According to LDA, cubic Pb2AlTaO6 (lead aluminum tantalum oxide) [No. 225] (-1% biaxial strain in the (001) plane) has a calculated energy gap of 2.5 eV.
According to PET-MAD-S 1.6 (machine-learned potential), hexagonal intermetallic ScAg2Zn3 [No. 191] has a ΔHf of -0.2 eV atom⁻¹.
According to r2SCAN, hexagonal Ca2SrCl6 (calcium strontium chloride) [No. 189] has a volume of 24 Å³ per atom.
At the rVV10 level, trigonal ZrSnPtS6 (zirconium tin platinum sulfide) [No. 156] shows a K0 of 43 GPa.